Calculated properties

r2SCAN gives strontium magnesium platinum germanide (SrMg2PtGe) (I4mm) an interband ε2 (0.5 eV) of 19, an interband ε2 (0.75 eV) of 14, an interband ε2 (1 eV) of 14, an interband ε2 (1.25 eV) of 17, an interband ε2 (1.5 eV) of 19 and an interband ε2 (2 eV) of 17.